First-principles data

1. NaBaHgSb in F-43m, No. 216, neutral antisite Na on the Ba sublattice (NaBa), 32 atoms per supercell, pure elements as reference: DFT (PBEsol) formation enthalpy 1.66 eV
2. Ba2In6Sn in P-3m1, No. 164: PET-OMat-S (machine-learned potential) wavenumber of the lowest-lying optical phonon at the Brillouin zone centre (negative if imaginary) 35.73 1/cm
3. Y5Sb3 in P63/mcm, In substituting for Sb, 1 in 12: HSE06 hybrid DFT electronic DOS in a window of about ±0.4 eV centered on the Fermi energy 0.616 states/eV per atom
4. CoCu2 (11-20) surface in P-6m2, No. 187, 4.9 Å slab: DFT (PBEsol) magnetization M 0.56 μB/atom
5. AuGaTe3 (001) surface in P-1, No. 2, 12.5 Å slab: r2SCAN meta-GGA IP 5.00 eV
6. SrAl2Te4, (100) slab, ca. 12 Å thick, in the ordered crystal's own setting, outermost Te sites occupied by S: WC IP 5.21 eV
7. Cu2TiTe3 in P21/m, No. 11, isolated sheet, 1-layer-thick film: SevenNet-0 (machine-learned potential) (remark: doubtful: it includes the strain energy of another functional's geometry) enthalpy of formation -0.45 eV/atom
8. Ba2Sr2Cu in P4/mmm, No. 123: WC electronic DOS in a window of about ±0.4 eV centered on the Fermi energy 0.955 states/eV per atom